Computed values

With PET-MAD-S 1.6 (machine-learned potential), we obtain for Al substituting for Ge (site 2 of 5) in SiGe7 (Amm2) (1 in 28) a substitutional energy of -0.1 eV. Calculations on the (11-20) surface of Zn2SeTe (P3m1) (8.4 Å film) with PBE yield a γ$_{surf}$ of 0.2 J m-2. With rigid-ion Morse (force field), we obtain for Sn$_3$SiGe$_2$O$_{12}$ (P2, No. 3) (remark: doubtful: it relaxed to a cell whose proportions differ from the given one's by over 8%) a S-wave velocity of the polycrystalline material of 1.818 km/s and an elastic Debye temperature θ$_D$ of 225.3 K. With PBEsol, we obtain for the (10$\bar{1}$0) surface plane of K$_2$TiF$_6$ (potassium hexafluorotitanate) (P$\bar{3}$m1, No. 164) (19.8 Å film) a computed E$_g$ of 5.0 eV. With r²SCAN, we obtain for the (0001) surface of Sc2O3 (R-3c) (7.2 Å film) a γ$_{surf}$ of 1.4 J m-2. With HSEsol, we obtain for the (1 1 1) cubic strontium fluoride surface (Fm$\bar{3}$m, No. 225) (10.0 Å film) a computed smallest valence-to-conduction band gap at the same k-point of 8.374 eV. Calculations on HfMoN$_2$ (P$\bar{6}$m2, No. 187) with PET-MAD-S 1.6 (machine-learned potential) yield a bulk modulus K of 229 GPa. Calculations on rutile (titanium dioxide) with PBEsol yield a ΔE$_f$ of -3.1 eV/atom. As measured, TiO2 (P42/mnm) has a formation enthalpy of -945 kJ/mol (rutile, 298 K). With r²SCAN, we obtain for In2Al5AsSb3P3 (Cm) a ΔE$_f$ of -0.4 eV/atom. With LDA, we obtain for the (11-20) surface of Ca2N (R-3m) (5.3 Å film) (remark: doubtful: it includes the strain energy of another functional's geometry) a γ$_{surf}$ of 1.0 J m-2. With PBEsol, we obtain for the (0 0 1) rutile-type silica surface (6.7 Å film) an avg. NN distance r$_{NN}$ of 1.707 Å, a slab thickness between the outermost nuclei of 5.613 Å and a shortest nearest-neighbor distance of 1.661 Å. Calculations on BaCdPF (P4/nmm) with PBEsol yield an atomic volume of 22 Å³/atom. Calculations on the (0 0 1) K2NiF4-type Sr$_2$FeO$_4$ surface (18.7 Å film) with PBE yield an E$_{vac}$ − E$_F$ of 2.5 eV. With r²SCAN, we obtain for Sn$_2$SiGeO$_8$ (P1, No. 1) a computed E$_g$ of 3.4 eV. With LDA, we obtain for BiSb3Te6 (Cm) (remark: doubtful) a DOS within ~0.2 eV of E$_F$ of 0.057 states/eV per atom. Calculations on neutral antisite scandium on the indium sublattice ($\mathrm{Sc_{In}}$) in YScInN$_3$ (Imm2, No. 44) (30-atom cell, from the pure elements) with PET-OMat-S (machine-learned potential) yield an E$_f$ of -4.4 eV. With PBE, we obtain for the (0 0 1) Mo$_2$Fe surface (Fmmm, No. 69) (6.4 Å film) an avg. NN distance r$_{NN}$ of 2.578 Å, a slab thickness between the outermost nuclei of 4.084 Å and a shortest nearest-neighbor distance of 2.578 Å. With PBE, we obtain for HfTiGe2Si2 (F222) an atomic volume of 16 Å³/atom. Calculations on the (1 0 0) surface plane of MgSiO$_3$ (magnesium metasilicate) (C2/m, No. 12) (6.3 Å film) with LAK yield an EA of 2.7 eV. Calculations on a bismuth dopant on a germanium site ($\mathrm{Bi_{Ge}}$) in Li$_2$SrGeS$_4$ (I$\bar{4}$2m, No. 121) (under +0.8% of biaxial strain in the (001) plane, 1 in 4) with PET-OMat-S (machine-learned potential) yield a substitutional energy of 2.2 eV. With PBE, we obtain for a nanosheet of YCl$_3$ (yttrium chloride) (C2/m, No. 12) (2 layers) an ionization potential (IP) of 8.3 eV. Calculations on the (1 0 0) K$_3$PtO$_2$ surface (P4$_2$/mnm, No. 136) (12.5 Å film) with PBE yield an avg. NN distance r$_{NN}$ of 2.279 Å, a slab thickness between the outermost nuclei of 11.29 Å and a shortest nearest-neighbor distance of 1.893 Å. Calculations on neutral antisite gallium on the selenium sublattice ($\mathrm{Ga_{Se}}$) (site 2 of 2) in InGa$_3$Te$_2$Se$_2$ (P3m1, No. 156) (32-atom cell) with PBE+D3(BJ) yield an average outward relaxation of the first-neighbor shell around the defect of -0.080 Å and a largest displacement magnitude among host-lattice atoms of 0.165 Å. Calculations on the (0 1 0) TiIrO$_4$ surface (Cmmm, No. 65) (6.5 Å film) with PBE yield an E$_{vac}$ − E$_F$ of 6.0 eV. Calculations on a sheet of ZrTe5 (Cmcm) (2 layers) with LDA (remark: doubtful: the gap is so narrow that the bands may be crossed or inverted) yield a computed E$_g$ of 0.1 eV. In experiments on ZrTe5 (Cmcm), the band gap is 0.08 eV (monolayer, 2D topological insulator gap, at surface step edge). With PBE, we obtain for the neutral aluminum vacancy ($\mathrm{V_{Al}}$) (site 1 of 3) in Zn$_2$InAl$_3$O$_8$ (P1, No. 1) (28-atom cell) a M$_{tot}$ per cell of 3 μ_B and a maximum spin magnetic moment on a single atom of 0.448 μ_B. With PET-OMAD-S (machine-learned potential), we obtain for Sc$_2$Ga$_2$YN$_5$ (I$\bar{4}$m2, No. 119) an atomic volume of 14 Å³/atom. Calculations on a copper dopant on a nickel site ($\mathrm{Cu_{Ni}}$) in Co$_3$NiSi$_8$ (Pm$\bar{3}$m, No. 221) (1 in 4) with PW91 (remark: doubtful) yield a DOS within ~0.4 eV of E$_F$ of 0.266 states/eV per atom. Calculations on Pb4TeSSe2 (I4/mmm) with r²SCAN yield a ΔE$_f$ of -0.6 eV/atom. With PBEsol, we obtain for Sc$_5$AlN$_6$ (C2/m, No. 12) a shortest nearest-neighbor distance of 2.148 Å. Calculations on Rb$_2$LiAu$_3$ (P$\bar{3}$m1, No. 164) with r2SCAN+SOC yield a ΔE$_f$ of -0.3 eV/atom. With SevenNet-0 (machine-learned potential), we obtain for Li$_2$Ga$_2$SO$_3$ (Pc, No. 7) a Hill shear modulus of 30.12 GPa, a Hill-averaged Young's modulus of 77.05 GPa, a highest Gamma-point phonon wavenumber of the calculated cell of 600.2 1/cm, a mixing energy relative to LiGaO$_2$ and LiGaS$_2$ in the Pna21 structure of 79.15 meV per atom, a Poisson's ratio (Voigt–Reuss–Hill average) of 0.279 and a longitudinal sound velocity v$_l$ (polycrystalline) of 5.176 km/s.